PBEsol+DMFT run on Co2YB2 (space group Fddd) finished: largest lasting moment of a d shell in the paramagnet = 0.071 μB, largest instantaneous moment of a d shell = 1.405 μB, mass enhancement of the quasiparticles = 1.161